DFT results

Within HSE06-D3//r2SCAN+rVV10, B2H6 on hydroxylated bixbyite Y2O3(111) with 3.1 bridging OH per nm² (coverage 0.52 per nm², reacted: split into BH4 (on Y) and BH2 (on O), 2 B-H bonds opened) (remark: not checked against measurements; other products may be lower) is found to have a reactive adsorption energy from the gas (negative if exothermic) of -2.60 eV.

Within r2SCAN, C at the Rh/TiN coincidence phase boundary with (111) planes facing each other and N-terminated TiN (minimum-energy site, areal solute density 1/1.00 nm⁻², commensurate 16:13 surface cells, θ = 13.9°, ε(TiN) = -0.4%, -0.4%) (remark: an idealized interface, with no sites tried inside the TiN) is found to have a shortest C-Rh distance from the solute of 1.97 Å, a Bader charge of the C solute of -0.57 e and a Voronoi volume of the C solute of 8.0 Å³.

Within PBE0-D3(BJ)/SMD//B3LYP-D4, the Si-Si bond-breaking attack of OH⁻(aq) on the Si(SiH3)2(OH)-SiH3 cluster model of silicon (associative pathway, 3 additional explicit waters, etchant concentration 1 mol/L) (remark: this method missed its lab check) is found to have a Gibbs energy barrier at 25 °C (largest rise from the reactants or any minimum reached first) of 56.6 kJ/mol and a log10 of the Eyring rate per bond in s⁻¹ (25 °C, 1 mol/L of etchant) of 2.9.

ZrO2:Ge (Pca2₁, Ge on 6.25% of cation sites) (unstressed, one Zr30Ge2O64 SQS, uniform polarization inversion, polar → tetragonal → reversed polar) was studied in r2SCAN+rVV10 (remark: not checked against measurements; the path passes a structure below both polar states), where its switching barrier equals 19.2 meV per formula unit.

The reaction N-H* + Ru(EtCp)2 → N-Ru(EtCp)* + EtCpH (Ru(EtCp)2 = bis(ethylcyclopentadienyl)ruthenium) at a full inhibitor layer of benzotriazole (bound by benzotriazole + NH2* → C6H4N3* + NH3; 3.4 per nm²), less one molecule per cell, on a-Si3N4 with an areal density of 4.3 per nm² for NH2 and 4.3 per nm² for NH (cell footprint 1.16 nm², gas pressure set to 10 Pa) was studied in transition-state theory on ωB97M-V//r2SCAN+rVV10 (remark: not checked against measurements; its edge-sharing tetrahedra may be unusually reactive; one patch of a glass that a learned potential made; the slab has a lower form; with estimated vibrations), where its log10 of the net rate per site in s⁻¹, ignoring competing reactions (150 °C) equals -25.7, its log10 of the net rate per site in s⁻¹, ignoring competing reactions (250 °C) equals -20.5 and its log10 of the net rate per site in s⁻¹, ignoring competing reactions (350 °C) equals -17.5.

The reaction GeH4(g) → GeH3* + H* (dissociative adsorption) at two bonded surface atoms (bare Si and bare Si) on otherwise H-terminated Si(110) (1.25 nm² supercell) was studied in transition-state theory on RPBE//r2SCAN+rVV10 (remark: r2SCAN+rVV10 missed its lab check on barriers), where its log10 of the rate of crossing the barrier in s⁻¹ (from the gas at 1 Torr, per free site, 400 °C) equals -1.6, its log10 of the rate of crossing the barrier in s⁻¹ (from the gas at 1 Torr, per free site, 600 °C) equals -0.6, its log10 of the rate of crossing the barrier in s⁻¹ (from the gas at 1 Torr, per free site, 800 °C) equals 0.1 and its log10 of the rate of crossing the barrier in s⁻¹ (from the gas at 1 Torr, per free site, 1000 °C) equals 0.7.

Within r2SCAN+rVV10 on rescaled rev-vdW-DF2 geometries, a single gallium atom substituted into the platinum lattice 2.3 Å beneath the (111) face (remark: the same calculation in rev-vdW-DF2 missed its lab check on pure metals) is found to have a substitution energy (Ga taken from gaseous GaH3 minus 3/2 H2, Pt returned to solid Pt) of -3.57 eV and a segregation energy (from the like site 4.6 Å deep, negative if this site is favored) of -0.11 eV.

Within r2SCAN+rVV10, bis(ethylcyclopentadienyl)ruthenium adsorbed on H/Ru(0001) (θ = 1 ML, fcc hollows) (surface cell area 1.01 nm²) is found to have a change in the cell's dipole moment on adsorption (positive if its positive end points outward) of 0.31 e Å, a change in work function on adsorption of -0.56 eV, a zero-point correction to the adsorption energy of -0.02 eV and a harmonic entropy of adsorption (250 °C, 1 bar) of -172 J/(mol K).

Within HSE06 on r2SCAN geometries, an O atom (bonded to 3 Ga; 3.56 Å from the defect) at an O vacancy (charge +2; the missing O was bonded to 4 Ga; nearest metals Ga at 1.9 Å, Ga at 2.1 Å, Ga at 2.2 Å, Ga at 2.4 Å and Ga at 3.6 Å) in a-GaZnO (Ga:Zn = 5:1) (remark: such values missed their lab check; a learned potential made the glass) is found to have a quadrupole coupling C_Q of ¹⁷O of 5.50 MHz.

Within RPBE//rev-vdW-DF2, the reaction Al(CH3CH(CH2)CH3)2(N(CH3)2)* → Al(CH3CH(CH2)CH3)(N(CH3)2)* + CH3CH(CH2)CH3* on Al-terminated γ-TiAl(110) (remark: this method puts whole depositions too far uphill) is found to have a reaction energy (each species adsorbed separately) of -0.56 eV.

Within ωB97M-V//ωB97X-D3(BJ), gaseous NbF5(OH2) (name: aquapentafluoroniobium) (remark: not checked against measurements; probably too low, as the hole spreads too widely) is found to have a vertical ionization energy of 14.06 eV.

Within r2SCAN+rVV10, one Pd atom on free-standing pristine graphene, at 6% biaxial tension (remark: not checked against measurements) is found to have a barrier to pass through the sheet from where it lands of 5.53 eV.